Computed values

Ti3O5 (Cmcm) | r²SCAN+U | density: 3.97 g/cm³ | energy above competing phases: 11 meV/atom; vs observed: Ti3O5 (C2/m): density = 4.21 g/cm³ (298 K)
PbSn3Se4 (R3m) | r²SCAN+rVV10 | density: 6.64 g/cm³ | energy above competing phases: 36 meV/atom | cohesive energy: 3.53 eV/atom
MoTcSi (P-62m) | r2SCAN | density: 8.79 g/cm³ | energy above competing phases: 88 meV/atom | cohesive energy: 5.84 eV/atom | states at Fermi level: 0.68 per eV per atom
HfGeTe4 (P21/m), no spin | rev-vdW-DF2 | density: 6.42 g/cm³; vs observed: HfGeTe4 (orthorhombic, Cmc21): density = 7.35 g/cm³ (113 K, X-ray density)
FeZn3 (Pmmn) | r2SCAN | density: 7.86 g/cm³ | cohesive energy: 2.21 eV/atom | states at Fermi level: 0.472 per eV per atom
SbAs9Cl26 (P1) | rev-vdW-DF2 | density: 2.61 g/cm³ | energy above competing phases: 66 meV/atom
HfTaN (P3m1) | r2SCAN | density: 14.50 g/cm³ | energy above competing phases: 78 meV/atom | cohesive energy: 7.57 eV/atom | states at Fermi level: 0.20 per eV per atom
Ba10AgAuV6O24 (P-3) | r²SCAN+U | density: 5.14 g/cm³ | energy above competing phases: 33 meV/atom
KLiZnSbP (P4/nmm) | rev-vdW-DF2 | density: 4.03 g/cm³ | energy above competing phases: 73 meV/atom | states at Fermi level: 0.14 per eV per atom
Na2Al4O7 (P-1) | r2SCAN | density: 3.32 g/cm³ | cohesive energy: 5.76 eV/atom
CsNi2CoO6 (Cmcm) | r²SCAN+U | density: 4.71 g/cm³ | energy above competing phases: -34 meV/atom
Ti2NbMo3Ga2 (C2) | r2SCAN | density: 8.14 g/cm³ | cohesive energy: 5.05 eV/atom | states at Fermi level: 0.909 per eV per atom